c-In2O3, Mg dopant on an In site complexed with a Zn dopant on an In site, defect charge -1, S = 1/2, In positions (6 × O, d_avg = 2.18 Å) and (6 × O, d_avg = 2.19 Å), ~C1 point symmetry
functional: DD-PBE0 on HSE06 geometries
remark: this charge is never the stable one
net spin on all the In atoms: -0.02 electrons
net spin on all the Mg atoms: -0.01 electrons
net spin on all the O atoms: 1.02 electrons
net spin on all the Zn atoms: 0.00 electrons

zinc-blende InP, Si dopant on an In site complexed with a vacancy on the In sublattice, q = -1, S = 1/2, approximately C1 symmetry
functional: HSE06
net spin on all the In atoms: 0.04 electrons
net spin on all the P atoms: 0.96 electrons
net spin on all the Si atoms: 0.00 electrons